DFT results

We ran r²SCAN+rVV10 on initially bare Nb(110), after adsorbing 6.5 I per nm² (0.92 nm² cell) (remark: from a provisional projection) and found that its mean ICOHP of the intact back bonds to Nb before the modification (surface Nb bonded to 1 I of the added atoms) is -2.13 eV and its mean ICOHP of the intact back bonds to Nb after the modification (surface Nb bonded to 1 I of the added atoms) is -2.09 eV.